Simulation summary

NbH (I4/mmm) | DFT (PBEsol) | lowest zone-center optical phonon frequency (negative if imaginary): -327.4 cm⁻¹